{"formula": "CaBi", "sg": "P63/mmc", "case": "-1.6% biaxial strain in the (0001) plane", "xc": "HSE06", "mean biaxial stress (tension positive) [GPa]": -1.488}
{"formula": "WO3 (tungsten trioxide)", "sg": "P-42_1m, tetragonal", "case": "-0.75% biaxial strain in the (100) plane", "xc": "TM", "mean biaxial stress (tension positive) [GPa]": -0.085}
{"formula": "InGaNAs", "sg": "R3m, rhombohedral", "case": "-2% biaxial strain in the (0001) plane", "xc": "r²SCAN+D4", "mean biaxial stress (tension positive) [GPa]": -3.849}
{"formula": "Nb2W5", "sg": "R-3m", "case": "-0.5% biaxial strain in the (0001) plane", "xc": "HSE06", "remark": "doubtful: differences from other cells or methods may come from unequal k-meshes, smearings or other settings", "mean biaxial stress (tension positive) [GPa]": -2.074}
{"formula": "CoNiTe2O2", "sg": "P4mm, tetragonal", "case": "-1.2% biaxial strain in the (001) plane", "xc": "r2SCAN", "remark": "doubtful", "mean biaxial stress (tension positive) [GPa]": -6.649}
{"formula": "inverse perovskite Ti3InN", "case": "-2% biaxial strain in the (001) plane", "xc": "PBEsol", "mean biaxial stress (tension positive) [GPa]": -3.246}
{"formula": "Sr3Sc2O6", "sg": "I4/mmm, tetragonal", "case": "-2.4% biaxial strain in the (001) plane", "xc": "r2SCAN", "mean biaxial stress (tension positive) [GPa]": -6.235}
{"formula": "W2Mo2S7Se", "sg": "P3m1, trigonal", "case": "+1.5% biaxial strain in the (0001) plane, other dimensions held", "xc": "SCAN+rVV10", "mean biaxial stress (tension positive) [GPa]": 4.231}
{"formula": "Hf4SnPbAs6", "sg": "I-42m, tetragonal", "case": "+1.6% biaxial strain in the (100) plane, other dimensions held", "xc": "HSE06", "mean biaxial stress (tension positive) [GPa]": 4.001}
{"formula": "ordered Sn1.5Si1.5Pb", "sg": "P3m1, trigonal", "case": "+1% biaxial strain in the (10-10) plane", "xc": "PBEsol", "remark": "doubtful: the k-mesh, or the interpolation on it, may be too coarse", "mean biaxial stress (tension positive) [GPa]": 0.826}
{"formula": "WSe3 (tungsten triselenide)", "sg": "Pm-3m, cubic", "case": "+1.6% biaxial strain in the (001) plane", "xc": "r2SCAN", "mean biaxial stress (tension positive) [GPa]": 2.501}
{"formula": "rhombohedral barium bismuthate", "case": "+2.25% biaxial strain in the (11-20) plane", "xc": "r2SCAN", "mean biaxial stress (tension positive) [GPa]": 3.356}